DFT results

La5Se4S (I4/mmm), (110) surface, 12.0 Å film by PET-OMAD-S (machine-learned potential) → specific surface energy 0.45 J/m2
YAu4Sn (P4/mmm, No. 123), (101)-oriented surface, 13.5 Å film by GGA-PBEsol → specific surface energy 1.16 J/m2
BaCu8P4 (P-1, No. 2), (100)-oriented surface, 5.0 Å film by DFT-LDA (remark: doubtful: it includes the strain energy of another functional's geometry) → specific surface energy 1.50 J/m2
Au2Cu (I4/mmm, No. 139), (001)-oriented surface, 21.9 Å film by EAM (force field) → specific surface energy 1.15 J/m2
V4Al5 (I4/mmm, No. 139), (001)-oriented surface, 3.5 Å film by PET-OMat-S (machine-learned potential) → specific surface energy 1.78 J/m2
TaNb2W3 (P4/mmm), (110) surface, 6.8 Å film by optPBE-vdW (remark: doubtful: it includes the strain energy of another functional's geometry) → specific surface energy 2.91 J/m2
Ti2PBi (P63/mmc, No. 194), (11-20)-oriented surface, 9.1 Å film by vdW-DF2 (remark: doubtful: it includes the strain energy of another functional's geometry) → specific surface energy 1.10 J/m2
LaVO4 (lanthanum orthovanadate) (I41/a, No. 88), (001)-oriented surface, 14.8 Å film by r2SCAN+D3(BJ)-ATM → specific surface energy 0.86 J/m2
Sr2CuOsO6 (I4/m, No. 87), (100)-oriented surface, 8.0 Å film by SevenNet-0 (machine-learned potential) → specific surface energy 0.62 J/m2
BaPdGe2 (R-3m, No. 166), (11-20)-oriented surface, 4.3 Å film by r²SCAN → specific surface energy 0.75 J/m2
AgInSn2 (P4/mmm, No. 123), (110)-oriented surface, 11.7 Å film by MS-B86bl (remark: doubtful: it includes the strain energy of another functional's geometry) → specific surface energy 0.41 J/m2
MgIr8 (I4/mmm, No. 139), (110)-oriented surface, 11.5 Å film by r2SCAN+D3(BJ) → specific surface energy 3.52 J/m2
Rh3CoGa4 (P4/mmm, No. 123), (110)-oriented surface, 4.2 Å film by r²SCAN → specific surface energy 1.56 J/m2
AgBO2 (silver metaborate) (I-42d, No. 122), (110)-oriented surface, 11.5 Å film by GGA-PBEsol → specific surface energy 0.43 J/m2
ZrNb2VN4 (Imm2), (100) surface, 7.4 Å film by MACE-MPA-0 (machine-learned potential) → specific surface energy 1.83 J/m2
Rh3Co7 (Amm2), (110) surface, 7.8 Å film by DFT-LDA (remark: doubtful: it includes the strain energy of another functional's geometry) → specific surface energy 3.24 J/m2
Pb6S5Te (P2/m, No. 10), (110)-oriented surface, 11.0 Å film by HSEsol+SOC (remark: doubtful: it includes the strain energy of another functional's geometry) → specific surface energy 0.31 J/m2
UCuAs2 (P4/nmm, No. 129), (100)-oriented surface, 5.9 Å film by DFT-LDA (remark: doubtful: it includes the strain energy of another functional's geometry) → specific surface energy 1.58 J/m2
Ba2AuCu (R3m), (11-20) surface, 9.1 Å film by r2SCAN+D4 → specific surface energy 0.58 J/m2
Hf3N (R-3c), (11-20) surface, 11.0 Å film by HSE (remark: doubtful: it includes the strain energy of another functional's geometry) → specific surface energy 2.66 J/m2
Zn2SeTe (Cm, No. 8), (010)-oriented surface, 10.4 Å film by MACE-MPA-0+D3(BJ) (machine-learned potential) → specific surface energy 0.46 J/m2
Ta3Pt4 (I4/mmm, No. 139), (110)-oriented surface, 9.5 Å film by PET-OMAD-S (machine-learned potential) → specific surface energy 2.04 J/m2
SrMgPdGe2 (I-4m2, No. 119), (100)-oriented surface, 8.6 Å film by optB86b-vdW (remark: doubtful: it includes the strain energy of another functional's geometry) → specific surface energy 1.13 J/m2
ZrTi2In5 (I4/mmm), (100) surface, 10.6 Å film by HSEsol (remark: doubtful: it includes the strain energy of another functional's geometry) → specific surface energy 1.49 J/m2